Simulation summary

Compound, Symmetry, Case, Functional, Remark, Result
the reaction Al(C2H5)Br2* → AlBr2* + C2H5* on Al-terminated Al3Ta(110), -, -, rev-vdW-DF2, this method missed its lab check; the saddle is mainly another motion than the bond's breaking, transition-state energy relative to the adsorbed reactant 0.60 eV; apparent activation energy relative to the gas-phase reactant -1.55 eV
β-silicon nitride, -, "zirconium at the silicon position, neutral defects, 1 × 10²⁰ cm⁻³, directionally averaged", HSE06 (partly with r²SCAN force constants) + T-matrix and Boltzmann transport, the same calculation in r2SCAN missed its lab check; may not be converged in the phonon mesh; this method makes the pure crystal's conductivity far too high, increase in thermal resistivity at 300 K 9.9 m K/kW
clean Ru(0001), -, "Cl atom (in C3H7Cl2Si; bonded to Si, and to Ru of the surface; one of 2 alike) of reacted Si(nPr)Cl3 (split into C3H7Cl2Si (on Ru) and Cl (on Ru)), θ = 0.99 nm⁻²", r²SCAN ΔSCF on r²SCAN+rVV10 geometries, not checked against measurements; other products may be lower, "core-level Cl 2p3/2 binding-energy shift (relative to Cl bonded to Si in gaseous Si(nPr)Cl3, after adding the adsorbate-free surface's work function) -1.96 eV; initial-state part of the Cl 2p3/2 shift (relative to Cl bonded to Si in gaseous Si(nPr)Cl3, after adding the adsorbate-free surface's work function) 0.91 eV; final-state (screening) part of the Cl 2p3/2 shift (relative to Cl bonded to Si in gaseous Si(nPr)Cl3, after adding the adsorbate-free surface's work function) -2.87 eV"
gas-phase electron-impact dissociative ionization e + SiCl2Br → SiCl2⁺ + Br + 2e, -, -, ωB97M-V//ωB97X-D3(BJ), not checked against measurements, 0 K thermochemical threshold energy 11.56 eV
"Mg-Hf codoped zincblende AlN with 4.17% and 4.17% of the cations replaced, respectively", -, "fully relaxed, single Al44Mg2Hf2N48 SQS", r²SCAN+rVV10, -, CN_eff(N) 3.9; average bond distance of N to its bonded neighbors 1.902 Å
SiHCl3 on clean RuAl(110), -, "intact molecule, surface coverage 1.00 nm^-2", rev-vdW-DF2, "the same calculation in r2SCAN+rVV10 missed its lab check; at best metastable, as a reacted form is lower in r2SCAN+rVV10", adsorption energy (negative if bound) -0.77 eV
YAG (Y3Al5O12), Ia-3d, "Mg on Al's site, on the 16a site with 6 O neighbours at a mean 1.92 Å", DD-RSH-CAM, this method missed its lab check, q_max (stable charge states) 1 e; minimum stable charge q_min -1 e
TaRhGe, Pnma, "r2SCAN structure, axes b < a < c", LAK, -, areal ballistic conductance for transport normal to the (111) plane 0.118 ×10¹⁵ S/m²